Calculated properties

We ran r2SCAN meta-GGA on tetragonal La₂Pd₄AgZn₃ in P4̄m2 and found that its R at λ = 450 nm is 48 %, its R at λ = 550 nm is 49 %, its R at λ = 633 nm is 62 % and its R at λ = 650 nm is 64 %.